Simulation summary

cleavage of the Si–N bond by aqueous OH⁻ in the SiF₃-NHCH₃ cluster model of SiCN, 3 further explicit waters, etchant at 1 mol/L, associative path | ωB97M-V/SMD//B3LYP-D4 (remark: this method missed its lab check) | electronic energy of INT3 (adduct) relative to the separated reactants -145.6 kJ mol⁻¹ | TS4 electronic energy relative to infinitely separated reactants (Si-N bond scission) -128.9 kJ mol⁻¹ | product complex (PC) electronic energy relative to infinitely separated reactants -189.8 kJ mol⁻¹
Ge(OH)₃-OSiH₃ + H2O (aqueous Ge–O cleavage, SiGe oxide cluster model), 6 further explicit waters, in pure water, associative path | ωB97M-V/SMD//B3LYP-D4 (remark: this method missed its lab check) | electronic energy of INT3 (adduct) relative to the separated reactants -27.0 kJ mol⁻¹ | TS4 electronic energy relative to infinitely separated reactants (Ge-O bond scission) -26.2 kJ mol⁻¹ | product complex (PC) electronic energy relative to infinitely separated reactants -42.7 kJ mol⁻¹
NH₃-facilitated water attack on cluster-modeled SiGe (Si(OH)₃-GeH₃) with Si-Ge bond rupture in an aqueous medium, 3 further explicit waters, etchant at 1 mol/L, associative path | ωB97M-V/SMD//B3LYP-D4 (remark: this method missed its lab check) | relative electronic energy of the third intermediate, post-cleavage with a new group bonded to the central atom, referenced to the infinitely separated reactants -73.1 kJ mol⁻¹ | relative electronic energy of the H-transfer transition state TS4 (separated reactants as zero) -46.6 kJ mol⁻¹ | product complex (PC) electronic energy relative to infinitely separated reactants -137.6 kJ mol⁻¹
aqueous Si-N bond-breaking etch reaction between two HF molecules and the Si(NH₂)(OH)₂-NH₂ cluster model of SiN_x, 3 further explicit waters, etchant at 1 mol/L, its parts already together, associative path | ωB97M-V/SMD//B3LYP-D4 (remark: this method missed its lab check) | electronic energy of INT3 (adduct) relative to the separated reactants -203.2 kJ mol⁻¹ | TS4 electronic energy relative to infinitely separated reactants (Si-N bond scission) -151.2 kJ mol⁻¹ | product complex (PC) electronic energy relative to infinitely separated reactants -204.7 kJ mol⁻¹